According to DFT-r2SCAN, rhombohedral La1 O3 Pd1 (R-3) has a volumetric mass density of 6.83 g/cm³, a formation energy ΔEcp relative to the most competing phases of 310 meV atom⁻¹, an E_coh of 5.19 eV/atom and a DOS at EF of 0.06 per eV per atom. According to DFT-PBE, trigonal C7 N3 Si7 Zr3 (P3m1) has a volumetric mass density of 4.47 g/cm³, a formation energy ΔEcp relative to the most competing phases of 65 meV atom⁻¹, an E_coh of 6.67 eV/atom and a DOS at EF of 0.13 per eV per atom. According to DFT-r2SCAN, LiBiO2 (C2/c) has a volumetric mass density of 6.08 g/cm³, a formation energy ΔEcp relative to the most competing phases of 55 meV atom⁻¹ and an E_coh of 3.93 eV/atom. At the DFT-r2SCAN level, ThTi2N4 (Pnma) shows a volumetric mass density of 6.58 g/cm³, a formation energy ΔEcp relative to the most competing phases of -77 meV atom⁻¹ and an E_coh of 6.76 eV/atom. At the r2SCAN+U level, triclinic Ag3 Co2 F7 (P-1) shows a volumetric mass density of 5.96 g/cm³ and a formation energy ΔEcp relative to the most competing phases of 26 meV atom⁻¹. At the r2SCAN+U level, trigonal F6 Fe2 Li1 (P3) shows a volumetric mass density of 3.77 g/cm³ and a formation energy ΔEcp relative to the most competing phases of 27 meV atom⁻¹. At the DFT-r2SCAN level, orthorhombic Cu1 Rb1 Te3 Zr1 (Cmcm) shows a volumetric mass density of 5.52 g/cm³, a formation energy ΔEcp relative to the most competing phases of -43 meV atom⁻¹, an E_coh of 3.82 eV/atom and a DOS at EF of 0.05 per eV per atom. At the r2SCAN+U level, orthorhombic CoOF (cobalt(III) oxyfluoride) (Pmn21) shows a volumetric mass density of 4.97 g/cm³ and a formation energy ΔEcp relative to the most competing phases of 89 meV atom⁻¹. According to r2SCAN+U, orthorhombic As1 Fe1 Ni1 O5 (Imma) has a volumetric mass density of 4.71 g/cm³ and a formation energy ΔEcp relative to the most competing phases of 48 meV atom⁻¹. At the DFT-r2SCAN level, BaZnIn (P63/mmc) shows a volumetric mass density of 5.46 g/cm³, a formation energy ΔEcp relative to the most competing phases of 68 meV atom⁻¹, an E_coh of 2.37 eV/atom and a DOS at EF of 0.56 per eV per atom. At the DFT-r2SCAN level, Sr3CuO2F4 (P4/mmm) shows a volumetric mass density of 4.87 g/cm³, a formation energy ΔEcp relative to the most competing phases of 19 meV atom⁻¹ and an E_coh of 5.15 eV/atom. Experimentally, SrTiO3 (isometric, Pm-3m) has a density of 5.13 g/cm³ (single crystal). At the DFT-PBE level, SrTiO3 (Imma) shows a volumetric mass density of 5.00 g/cm³, a formation energy ΔEcp relative to the most competing phases of -27 meV atom⁻¹ and an E_coh of 6.39 eV/atom. According to DFT-r2SCAN, Be3As2 (P42/nmc) has a volumetric mass density of 3.96 g/cm³ and an E_coh of 3.60 eV/atom. According to DFT-r2SCAN, hexagonal K2 O6 Os1 Ta1 (P63/mmc) has a volumetric mass density of 7.03 g/cm³, a formation energy ΔEcp relative to the most competing phases of 17 meV atom⁻¹ and an E_coh of 5.67 eV/atom. At the r2SCAN+U level, triclinic Fe1 Mn1 O6 Ti2 (P1) shows a volumetric mass density of 4.66 g/cm³ and a formation energy ΔEcp relative to the most competing phases of 0 meV atom⁻¹. According to DFT-r2SCAN, cubic Cd1 Ge1 Li2 (F-43m) has a volumetric mass density of 4.95 g/cm³, a formation energy ΔEcp relative to the most competing phases of 8 meV atom⁻¹ and an E_coh of 2.35 eV/atom. At the r2SCAN+rVV10 level, trigonal Be4 C3 Hf1 (P-3m1) shows a volumetric mass density of 6.09 g/cm³, a formation energy ΔEcp relative to the most competing phases of 339 meV atom⁻¹, an E_coh of 5.83 eV/atom and a DOS at EF of 0.12 per eV per atom. At the r2SCAN+rVV10 level, ScAl(SH)2S2 (P1) shows a volumetric mass density of 2.19 g/cm³, a formation energy ΔEcp relative to the most competing phases of 35 meV atom⁻¹ and an E_coh of 4.23 eV/atom. According to DFT-PBE, LaCoZn2 (Cmcm) has a volumetric mass density of 7.32 g/cm³, an E_coh of 3.13 eV/atom and a DOS at EF of 0.71 per eV per atom. When ReF4 (tetragonal) is measured, the density is 7.49 g/cm³ (298 K). According to r2SCAN+rVV10, orthorhombic ReF4 (rhenium(IV) fluoride) (Cmce) has a volumetric mass density of 7.03 g/cm³ and an E_coh of 4.48 eV/atom. According to DFT-r2SCAN, orthorhombic Al2 Cd1 Nb1 Zr3 (Pmmm) has a volumetric mass density of 6.49 g/cm³, a formation energy ΔEcp relative to the most competing phases of 10 meV atom⁻¹, an E_coh of 4.90 eV/atom and a DOS at EF of 0.45 per eV per atom. At the DFT-r2SCAN level, tetragonal Ba2 Mn2 P4 Sn1 (P-4m2) shows a volumetric mass density of 4.82 g/cm³, a formation energy ΔEcp relative to the most competing phases of 60 meV atom⁻¹ and an E_coh of 3.90 eV/atom. At the r2SCAN+U level, triclinic F2 Fe1 O4 Rb2 S1 (P-1) shows a volumetric mass density of 3.28 g/cm³ and a formation energy ΔEcp relative to the most competing phases of 52 meV atom⁻¹. Experiment gives K2MnF5 (phase not stated) a density of 2.985 g/cm³ (298 K). According to r2SCAN+U+rVV10, monoclinic K2MnF5 (potassium pentafluoromanganate(III)) (C2/m) has a volumetric mass density of 2.69 g/cm³ and a formation energy ΔEcp relative to the most competing phases of 71 meV atom⁻¹.